First-principles data

amorphous InGaZnO4, Zn atom (bonded to 3 O; to 4 O without the defect; 2.32 Å from the defect) at an O vacancy (charge 0; the missing O was bonded to 1 In, 1 Ga and 1 Zn; nearest metals In at 1.4 Å, Ga at 1.6 Å, Zn at 2.3 Å, Zn at 2.8 Å and Zn at 3.0 Å) by DFT-r2SCAN (remark: not checked against measurements; a learned potential made the glass; with the core hole its sign may differ) => ΔEB(Zn 1s, initial state) with respect to the pristine-film Zn average 1.14 eV, Zn 1s BE shift (initial state only, same atom, defective minus pristine) 1.11 eV